Simulation summary

compound	symmetry	theory	result
dolomite CaMg(CO3)2	R-3	r²SCAN	electrons per atom (filled shells, C 2p) 1.4; band centre from the valence band top (filled shells, C 2p) -5.83 eV; electrons per atom (filled shells, O 2p) 4.9; band centre from the valence band top (filled shells, O 2p) -2.97 eV
C$_{8}$H$_{4}$Br$_{2}$O$_{2}$	C2/c, no. 15	r2SCAN+rVV10	elastic constant (C11) 25.4 GPa; elastic constant (C12) 9.3 GPa; elastic constant (C13) 15.5 GPa; elastic constant (C22) 18.7 GPa; elastic constant (C23) 5.4 GPa; elastic constant (C33) 21.0 GPa
praseodymium palladium antimonide (PrPdSb$_{2}$)	P4/nmm, no. 129	r2SCAN+rVV10	resistivity times mean free path along worst axis 42.4 ×10⁻¹⁶ Ω m²
intermetallic Mg$_{5}$Bi	Cmmm, no. 65	r²SCAN	resistivity times mean free path along worst axis 11.6 ×10⁻¹⁶ Ω m²